| formula | system | functional | remark | activation energy (Ea) relative to the adsorbed reactant state [eV] |
|---|---|---|---|---|
| surface reaction MoO2_ads → MoO_ads + O_ads on Mo(321) with 16.2 × 10¹⁴ cm⁻² of preadsorbed Si | slab area 1.11 × 10⁻¹⁴ cm² per cell | rev-vdW-DF2 | this method missed its lab check on clean surfaces' barriers; the surface itself rearranges; the barrier may be far too high, as the path may not begin at the reactant's lowest pose; the saddle has no imaginary mode on a rigid slab | 1.51 |